First-principles data

## Pt3Sn4 [No. 12]
PET-OMat-S (machine-learned potential) results
ΔH_f: -0.48 eV atom⁻¹

## TaNbMo2As8 [No. 6]
MACE-MPA-0 (machine-learned potential) results
ΔH_f: -0.39 eV atom⁻¹

## Sr2Ni2Pd4Sn [C2]
optB86b-vdW results
remark: doubtful: it includes the strain energy of another functional's geometry
ΔH_f: -0.39 eV atom⁻¹

## TaZn2Al5 [No. 12]
LDA results
remark: doubtful: it includes the strain energy of another functional's geometry
ΔH_f: -0.06 eV atom⁻¹

## Cs2CaZn2Se2S2 [No. 12]
r²SCAN+SOC results
ΔH_f: -1.44 eV atom⁻¹

## TiHfNbC3 [No. 107]
rev-vdW-DF2 results
remark: doubtful: it includes the strain energy of another functional's geometry
ΔH_f: -0.92 eV atom⁻¹

## CdSn5TeS5 [No. 8]
BEEF-vdW results
remark: doubtful: it includes the strain energy of another functional's geometry
ΔH_f: -0.45 eV atom⁻¹

## Sn2BiSb3Te8 [R3m]
r²SCAN+rVV10 results
ΔH_f: -0.20 eV atom⁻¹